compound  symmetry  system  theory  calculated electronic band gap [eV]
tetragonal Cs4TaV3N8  No. 115  -  LDA  0.72
hexagonal Y3Ir2AgIn3  No. 189  at 4 GPa  LDA  0.00